Simulation summary

Pt (space group Fm-3m), neutral O interstitial, 27-atom cell by r²SCAN => largest shift of a host atom 0.246 Å
WSTe (space group R3m, no. 160), 2D slab, 2L by PBE0@PBE (remark: doubtful) => electron affinity 5.09 eV